{"compound": "wurtzite GaN", "system": "complex formed by a Cd atom occupying a Ga lattice site and a Mn atom occupying a Ga lattice site (Cd_Ga–Mn_Ga), lowest-energy configuration for each charge state", "method": "r2SCAN", "remark": "not checked against measurements", "lowest principal value of the elastic dipole (positive if it expands the crystal) (charge +1, Fermi level at the valence band top) [eV]": 6.7, "middle principal value of the elastic dipole (positive if it expands the crystal) (charge +1, Fermi level at the valence band top) [eV]": 9.5, "highest principal value of the elastic dipole (positive if it expands the crystal) (charge +1, Fermi level at the valence band top) [eV]": 9.5}
{"compound": "4H-SiC", "space_group": "P63mc", "system": "C on Si's site next to Cl on C's site, in its lowest form at each charge", "method": "DD-r²SCAN", "remark": "not checked against measurements", "lowest principal value of the elastic dipole (positive if it expands the crystal) (charge +3, Fermi level at the valence band top) [eV]": -10.8, "middle principal value of the elastic dipole (positive if it expands the crystal) (charge +3, Fermi level at the valence band top) [eV]": 3.2, "highest principal value of the elastic dipole (positive if it expands the crystal) (charge +3, Fermi level at the valence band top) [eV]": 16.0}